First-principles data

We ran HSE06 trap levels in multiphonon rate equations with Poisson's equation on three-coordinated nitrogen in 6-nm-thick HfO₂ on top of 1.28-nm-thick SiO₂ and found that its threshold drift as log₁₀(ΔV_TH/1 mV) is 0.718.